Computed values

LDA run on ordered In0.5Ga0.5Se0.5Te0.5 in P3m1, No. 156, free-standing 2D crystal, 1 monolayer finished: energy of cleavage = 0.17 J/m2
PBE+D3(BJ) run on NbMoSe4 in Cm, No. 8, free-standing 2D crystal, 1 monolayer finished: energy of cleavage = 0.64 J/m2